formula  symmetry  method  result
Zn$_7$Al  Fm$\bar{3}$m  r2SCAN  calculated density 6.87 g/cm3; E$_{coh}$ 1.70 eV per atom; density of states at the Fermi energy 0.294 per eV per atom
Rb$_3$CrN$_3$  Cmcm  r2SCAN  ΔE$_f$ -0.30 eV per atom